DFT results

Calculations on monoclinic PtRhCo2 [P2/m, no. 10] with r2SCAN meta-GGA yield a density of states within about 0.2 eV of the Fermi level of 0.811 states/eV per atom, a mean Fermi velocity of 3.946 10⁵ m/s, a spin polarisation near the Fermi level of -56.44 % and a largest spin moment on one atom of 2.133 μB. With HSE06@PBE, we obtain for cubic Tl2SiF6 [Fm-3m, no. 225] (-3% (111) biaxial strain, out-of-plane dimension fixed) a theoretical band gap of 5.89 eV. Calculations on cubic NiAg3 [Pm-3m, no. 221] with LAK (remark: doubtful: it includes the strain energy of another functional's geometry) yield a formation energy of 0.28 eV/atom. Calculations on In2Ga3Al3N8 [Pm] with DFT (PBEsol) yield a hole mass (harmonic mean over directions) of 0.609 m_e.